Calculated properties

r²SCAN gives a Zr₃RhN(110) slab (space group Cmcm) (thickness t = 9.4 Å) an average nearest-neighbor distance of 2.288 Å, a slab thickness d between the centres of the outermost atoms of 8.363 Å and a closest atom–atom distance of 2.063 Å.